{"compound": "near-interface Ga dangling bond backed by three N, SiO2 on the polar faces of GaN", "system": "0.7 Å into the GaN from interface 1, the Ga face, (0001), of GaN against SiO2, total charge 0, reaction: among the atoms of Ga-F + H2O, a step that breaks Ga-O, Ga-F and O-H and forms Ga-O, Ga-O and F-H", "method": "hybrid DFT (HSE06)", "remark": "one path at one site in one model; an end point may not be fully relaxed; may include a change elsewhere in the stack; not checked against measurements", "energy of the reaction's starting structure, taking the isolated uncharged passivated site plus H2O in vacuum as zero [eV]": -1.32, "final-state energy relative to the isolated neutral passivated site and gas-phase H2O [eV]": 0.08}
{"compound": "near-interface Si dangling bond backed by three Si, HfSiO4 on Si(001)", "system": "0.5 Å into the Si from interface 2, the lower (001) face of Si against HfSiO4, total charge 0, reaction: Si-Cl + H2O → Si-OH + HCl", "method": "RPBE", "remark": "one path at one site in one model; not checked against measurements", "energy of the reaction's starting structure, taking the isolated uncharged passivated site plus H2O in vacuum as zero [eV]": 0.20, "final-state energy relative to the isolated neutral passivated site and gas-phase H2O [eV]": 1.38}